With HSE06, we obtain for KSrCl3 in R-3 a calculated E_g of 6.7 eV.

With HSE06, we obtain for K2WSe4 (potassium tetraselenotungstate) in Pnma a calculated E_g of 1.8 eV.

With HSE06, we obtain for ordered Mg0.75Zn0.25O in Pm-3m a calculated E_g of 4.2 eV.

With HSE06, we obtain for Sr3Ga2O6 in C2/c a calculated E_g of 3.9 eV.